First-principles data

| Crystal | Symmetry | Case | Functional | Remark | Result |
|---|---|---|---|---|---|
| La2PTe | R-3m | - | DFT-HSE06 | - | density of states within about 0.4 eV of the Fermi level 0.350 states/eV per atom |
| MgSc2Se | R-3m | (11-20) surface, 3.6 Å film | DFT-HSE06 | doubtful: it includes the strain energy of another functional's geometry | surface energy 1.02 J/m² |
| In3SbSe2 | I4/mmm, #139 | point defect Sb(In) (q = 0) (next to 1 Sb and 5 Se), 30-atom simulation cell | HISS | - | density of states within about 0.4 eV of the Fermi level 0.255 states/eV per atom |
| KNaNb2O6 | Pm, #6 | point defect Li(K), 1 in every 4 substituted | DFT-r2SCAN | - | lattice constant a 4.103 Å; lattice constant b 3.933 Å; lattice constant c 7.869 Å; mean distance from the doped site to its 12 nearest neighbours 2.712 Å; change in volume per atom -0.262 % |
| Ba2CuBiO6 | I4/mmm, #139 | point defect Zn(Cu), 1 in every 4 substituted | DFT-PBEsol | - | calculated gap between filled and empty levels 0.000 eV |
| BaAu2SnS4 | C2221 | - | r²SCANh | - | calculated widest gap near the Fermi level 1.753 eV; calculated gap between filled and empty levels 1.753 eV |
| RhCo6Pt | P4/mmm, #123 | - | DFT-r2SCAN | - | lattice constant a 3.639 Å; lattice constant c 7.285 Å |
| Co2Pt(100) surface | C2/m, #12 | thickness t = 3.9 Å | HSEsol | - | density of states within about 0.2 eV of the Fermi level 0.252 states/eV per atom; spin polarisation near the Fermi level -5.46 %; largest spin moment on one atom 2.371 μB |
| InGa3AsSb3 | Pm, #6 | point defect Ge(Sb) (site 2 of 3), 1 in every 12 substituted | DFT (LDA) | doubtful: it includes the strain energy of another functional's geometry | substitution energy 0.34 eV |
| Mg4Co3RhSi2 | Amm2, #38 | - | DFT (LDA) | - | density of states within about 0.4 eV of the Fermi level 0.556 states/eV per atom |
| TmCrO4(110) surface | I4_1/amd, #141 | thickness t = 5.0 Å | DFT-r2SCAN | - | magnetic moment 0.45 μB per atom |
| Sr2AgPdNi2Au6 | C2, #5 | - | DFT-r2SCAN | doubtful | density of states within about 0.4 eV of the Fermi level 0.427 states/eV per atom; energy of mixing from Sr2AgPdAu8 and Sr2AgPdNi8 in the P-6m2 structure -14.04 meV/atom |